First-principles data

Task: estimate the RPBE//rev-vdW-DF2 result for the reaction NH3* → NH2* + H* on Ru(0001) precovered with 0.6 cymene per nm² (1.59 nm² cell, cymene: p-cymene) (remark: the clean surface's cell may differ in width).
Answer: coverage-induced shift of the transition-state energy from its clean-surface value, both relative to the gas phase 0.10 eV

Q: What does r2SCAN with HSE06 band edges give for tantalum at an interstitial site (Ta_i) in α-Ge (in the growth that favours it most, with chemical potentials relative to the elements of -0.67 eV for Ta) (remark: an unsure finite-size correction; a lower state may be missing; not checked against measurements)?
A: The E_f(q = +3, E_F = E_VBM) is 4.47 eV, the E_f(q = +2, E_F = E_VBM) is 4.34 eV, the E_f(q = +1, E_F = E_VBM) is 4.51 eV, the E_f(q = 0, E_F = E_VBM) is 5.03 eV, the E_f(q = -1, E_F = E_VBM) is 6.79 eV and the E_f(q = -2, E_F = E_VBM) is 7.28 eV.

Q: What does DFT-HSE06 give for orthorhombic Sc4BCl6 (Pbam, #55) (r2SCAN structure, axes c < a < b)?
A: The Fermi velocity averaged over the Fermi surface is 3.02 ×10⁵ m/s.

Task: estimate the rev-vdW-DF2 result for the dissociation of adsorbed SiH2F2 into adsorbed SiHF2 and H on Mo(110) (remark: not checked against measurements).
Answer: reaction energy for separately adsorbed reactants and products -0.23 eV

Task: estimate the rev-vdW-DF2//r2SCAN+rVV10 result for the reaction BH* → B* + H* (decomposition of an adsorbed fragment; the group's H moves to a surface Ge atom that is three or more bonds from its site) bridging neighbouring atoms of two dimers in one row (Ge and Ge) on (001)-(2×1) surface of Si with a Ge surface layer one atom thick, clean away from the reaction site (2.36 nm² cell) (remark: not checked against measurements; the reference surface relaxed to a lower form; the surface rearranged as it relaxed).
Answer: reaction energy for forming the product at the most favorable site found 0.83 eV

Q: What does DFT-r2SCAN give for the Σ5 (310)[001] symmetric tilt grain boundary in bcc W (remark: not checked against measurements)?
A: The W_sep (work of separation) is 5.77 J/m2.

Q: What does DFT-PBEsol give for Al-doped tetragonal (P42/nmc) HfO2 with Al on 12.5% of cation sites and compensating vacancies on 3.12% of O sites (stress-free, one quasi-random Hf28Al4O62 cell) (remark: the same calculation in r2SCAN+rVV10 missed its lab check; a more distorted form of the stress-free polar phase is lower; the tetragonal cell is distorted, and is tetragonal only on average)?
A: The energy relative to the polar o-phase (Pca2_1) is -45.7 meV per formula unit.

Task: estimate the r2SCAN+rVV10 result for a MoS2/WS2/MoS2 trilayer with AbA BcB AbA stacking (bottom to top) (sites lettered from the bottom, anions in capitals, strained to a common lattice) (remark: not checked against measurements).
Answer: contribution of layer 2 from the bottom to the conduction band minimum 0.00 % and contribution of layer 3 from the bottom to the conduction band minimum 50 %

Task: estimate the one-shot HSE06 on r2SCAN+rVV10 orbitals and geometries result for a substrate-free ZrO2 film with a thickness of 8 cation layers, cut parallel to the (011) plane of the polar Pca21 crystal (polar axis c, with 5 H2O taken up on each face per 38 Å² cell) (remark: not checked against measurements; includes the effect of the field from its faces' net charge).
Answer: slab energy in excess of the bulk crystal and free H2O at 0 K, divided by the total area of both surfaces -0.435 J/m2 and excess energy over the bulk monoclinic (P21/c) polymorph and free H2O molecules at 0 K -66.2 meV per cation

Q: What does DFT-HSE06 give for N on O's site next to interstitial H in monoclinic HfO2 (P21/c) (charge +1, spin 1/2, on the O site with 3 Hf at a mean 2.08 Å, about C1 symmetry, nucleus: N with 1 H at 1.03 Å and 3 Hf at 2.17 to 2.50 Å, part of the defect and with the most spin) (remark: this charge is never the stable one)?
A: The ¹⁴N principal hyperfine coupling constant (smallest in magnitude) is -12.3 MHz, the intermediate-magnitude principal value of the ¹⁴N hyperfine tensor is -13.0 MHz, the principal ¹⁴N hyperfine coupling constant of largest magnitude is 97.2 MHz and the core-polarization contribution to the ¹⁴N isotropic hyperfine coupling constant is -36.4 MHz.

Q: What does r2SCAN+rVV10//rev-vdW-DF2 give for the reaction Mo(N(CH3)2)4* → Mo(CH3NCH2)(N(CH3)2)3* + H* on Si-terminated hexagonal MoSi2(10-11) (remark: the same calculation in rev-vdW-DF2 missed its lab check; the barrier may be too low, as DFT didn't follow the whole path)?
A: The barrier height from the adsorbed reactant to the transition state is 1.26 eV and the apparent activation barrier, referenced to the gas-phase reactant is -1.63 eV.

Q: What does r2SCAN+rVV10 give for atomic N/Ir(111), clean surface (coverage 0.98 per nm²) (remark: this method missed its lab check)?
A: The adsorption energy (negative if bound) is -5.07 eV and the adsorption energy E_ads, with ½ E(N2) as the adsorbate reference is -0.27 eV.

Task: estimate the DFT-HSE06 result for N occupying the oxygen site in amorphous 5:1:3 In-Ga-Zn oxide (at an O site originally bonded to Zn at 1.99 Å, In at 2.05 Å, In at 2.09 Å) (remark: a learned potential made the glass; not checked against measurements, and a related check on crystals missed; one site in one model).
Answer: energy change on filling the oxygen vacancy from ½N2 (charge 0 before and -1 after, Fermi level at the conduction band edge, negative if favourable) 1.89 eV and energy change on filling the oxygen vacancy from ½N2 (charge +2 before and -1 after, Fermi level at the conduction band edge, negative if favourable) 1.85 eV

Task: estimate the r2SCAN+rVV10 result for one Pb atom on free-standing pristine monolayer 1T-TiS2 (at the transition state for passing through).
Answer: E_def of the sheet 4.63 eV

Task: estimate the PBE0-D3(BJ)//ωB97X-D3(BJ) result for the gas-phase dissociation TiEtCl3 → TiEtCl2 + Cl (remark: not checked against measurements).
Answer: bond strength (BDE, 0 K) 4.18 eV

Q: What does DD-PBE0 on HSE06 geometries give for a missing silicon atom (VSi) in zircon-type ZrSiO4 (charge -3, spin 1/2, about Cs symmetry, nucleus: Zr with 8 O at 1.91 to 2.37 Å, 4.52 Å from the atom with the most spin) (remark: this charge is never the stable one; the sign means little, as η is near 1)?
A: The ⁹¹Zr quadrupole coupling constant C_Q is -43.9 MHz.

Task: estimate the ωB97M-V without VV10//ωB97X-D3(BJ) result for gaseous LaMe3 (name: trimethyllanthanum).
Answer: electric dipole moment 4.98 D

Task: estimate the transition-state theory on optB88-vdW//r2SCAN+rVV10 result for the reaction O-H* + AlMe2(OiPr) → O-AlMe2* + iPrOH (AlMe2(OiPr) = isopropoxodimethylaluminium) on methylated amorphous SiO2 with 2.8 Si-CH3/nm² and 1.4 OH/nm² (model of SiOCH) (1.45 nm² cell, gas at 10 Pa) (remark: r2SCAN+rVV10 missed its lab check on sticking probabilities; an upper limit; no saddle was found; one patch of a glass that a learned potential made; the slab may have a lower form).
Answer: log10 of the reactive uptake coefficient at 250 °C 0.0

Q: What does r2SCAN+rVV10 give for magnesium-doped wurtzite ZnO (50% of cation sites) ((0001) film at -1% biaxial strain, one quasi-random Zn24Mg24O48 cell, single domain)?
A: The e33^clamped-ion is -0.42 C/m2, the ion-relaxation contribution to e33 is 1.78 C/m2 and the C33 at fixed internal atomic coordinates is 299 GPa.

Q: What does LAK on r2SCAN geometries give for an In atom (with a share of the trapped electrons; neighbours O at 2.09, 2.10 and 2.13 Å; nearest metal Zn at 2.59 Å; 1.66 Å from the defect) at an O vacancy (charge 0; the missing O was bonded to 1 In and 2 Zn; nearest metals In at 1.7 Å, Zn at 1.7 Å, Zn at 2.6 Å, In at 3.5 Å and In at 3.6 Å) in a-In-Zn-O (cation ratio In:Zn = 5:1) (remark: such values missed their lab check, which had only other elements; a learned potential made the glass)?
A: The nuclear quadrupole interaction constant C_Q(¹¹⁵In) is -345 MHz and the EFG asymmetry parameter η is 0.30.

Task: estimate the DFT (LDA) result for Pca2₁ HfO2 with Si on 3.12% and Sn on 3.12% of the cation sites (stress-free, one quasi-random Hf30SiSnO64 cell, single domain, axis 1 the long one and 3 along the polarization as counted from fluorite) (remark: not checked against measurements).
Answer: piezo coefficient d33 -2.5 pm/V, piezo coefficient d31 -3.9 pm/V, piezo coefficient d32 -1.8 pm/V, piezo coefficient d15 -4.1 pm/V, piezo coefficient d24 8.1 pm/V and d33,f piezo coefficient of a clamped thin film (c-axis direction) -4.24 pm/V

Q: What does transition-state theory with Eckart tunneling on PBE0-D3(BJ)//ωB97X-D3(BJ) give for the gas-phase abstraction Ir(EtCp)(cod) + H → Ir(cyclo[C(CHCH3)CHCHCHCH])(cod) + H2 (cod: 1,5-cyclooctadiene) (remark: not checked against measurements)?
A: The decadic logarithm of the reaction rate constant in cm³ per molecule per second at 100 °C in the high-pressure limit is -11.3, the decadic logarithm of the reaction rate constant in cm³ per molecule per second at 200 °C in the high-pressure limit is -11.2, the decadic logarithm of the reaction rate constant in cm³ per molecule per second at 300 °C in the high-pressure limit is -11.1 and the decadic logarithm of the reaction rate constant in cm³ per molecule per second at 400 °C in the high-pressure limit is -11.0.

Q: What does TASK on r2SCAN geometries give for rhombohedral InGaZnO4 (R3m) with Zr substituting for 11.1% of the Zn (1.4×10²¹ dopants per cm³) (crystal with Ga and Zn in separate layers, periodic array of neutral dopants, at the undoped r2SCAN lattice, no spin-orbit coupling) (remark: not checked against measurements)?
A: The v_doped/v_undoped (band velocity at the Fermi surface, supercell folding corrected) is 1.01, the Bloch character of the unfolded band at the Fermi energy is 96 %, the Zr character of the band at the Fermi surface is 1.0 % and the replaced-atom character of the undoped band at the Fermi surface is 1.1 %.

Task: estimate the LAK on r2SCAN geometries result for an O atom (bonded to 2 In and 1 Ga; to 3 In and 1 Ga without the defect; 3.72 Å from the defect) at an O vacancy holding two H (charge +2; as one H on metal and a hydroxyl; the missing O was bonded to 1 In, 1 Ga and 2 Zn; nearest metals Ga at 1.8 Å, Zn at 2.1 Å, In at 2.3 Å, Zn at 2.5 Å and Zn at 3.3 Å) in melt-quenched amorphous InGaZnO4 (quench rate 270 K/ps) (remark: such values missed their lab check; a learned potential made the glass).
Answer: ¹⁷O C_Q 3.97 MHz